## Ru occupying an Al site at the coincidence-site-lattice Σ9 (221)[1-10] symmetric tilt boundary in CsCl-type NiAl, substituting for Al 1.4 Å from the boundary plane, one solute atom per 0.74 nm²
r2SCAN results
remark: not checked against measurements; the solute relaxes over 1 Å off that site
energy of the segregated solute minus that of the solute on a substitutional site in bulk NiAl: -0.33 eV